Calculated properties

Calculations on interstitial H at the (101) twin boundary in MnP-type NiSi (one solute atom per 1.01 nm²) with r²SCAN (remark: not checked against measurements) yield a segregation energy at the most stable site, relative to an interstitial site in bulk NiSi (negative = favourable) of -0.79 eV.